Calculated properties

Within r2SCAN+rVV10, a surface Ga atom (bonded to 5 O; 1.7 Å below the adsorbate-free surface's top heavy atom) beside the adsorbed product of the step TiCl4 → TiCl3* + Cl* on bare β-Ga$_{2}$O$_{3}$ (010) surface (coverage 0.73 × 10¹⁴ cm⁻²) (remark: the surface is metastable, as it has a lower form; the product may have lower forms) is found to have a minimum bond distance r$_{min}$(Ga–O) of 1.84 angstrom and a longest Ga–O bond length of 2.06 angstrom.